Task: estimate the PBEsol on HSE06 geometries result for a titanium-for-hafnium substitution in orthorhombic HfO$_2$ (Pca2$_1$) (charge +2, spin 1, about C1 symmetry, nucleus: O with 1 Ti at 2.07 Å, 2 Hf at 2.14 to 2.31 Å and 1 O at 2.24 Å, 2.62 Å from the atom with the most spin) (remark: a lower, rearranged state exists; the electron may be partly the host's own).
Answer: isotropic hyperfine parameter a for ¹⁷O -20.7 MHz, electron–nuclear dipolar coupling constant T for ¹⁷O (A∥ = A$_{iso}$ + 2T) -31.4 MHz, quadrupolar coupling constant χ of oxygen-17 -5.08 MHz and N↑ − N↓ in the atom's Voronoi cell 0.470 electrons